Task: estimate the DFT (r2SCAN) result for Ba2PdZn6 [P-3m1].
Answer: N(E_F) 0.54 per eV per atom

Task: estimate the DFT (r2SCAN) result for tetragonal Li2Ag2Au2InAl [P-4m2].
Answer: N(E_F) 0.26 per eV per atom

Task: estimate the DFT (r2SCAN) result for orthorhombic Ca3AgAu6Ge4 [Imm2].
Answer: N(E_F) 0.31 per eV per atom

Q: What does DFT (r2SCAN) give for triclinic Ag5In4 [P-1]?
A: The N(E_F) is 0.32 per eV per atom.

Q: What does DFT (r2SCAN) give for orthorhombic Sc7Ru2Se2 [Imm2]?
A: The N(E_F) is 0.72 per eV per atom.

Task: estimate the DFT (r2SCAN) result for orthorhombic La2CoPd [Amm2].
Answer: N(E_F) 0.48 per eV per atom

Q: What does DFT (r2SCAN) give for tetragonal Sr2Pd4AuAs3 [P-4m2]?
A: The N(E_F) is 0.43 per eV per atom.

Task: estimate the DFT (r2SCAN) result for tetragonal Dy2CdGe2 [P4/mbm].
Answer: N(E_F) 0.28 per eV per atom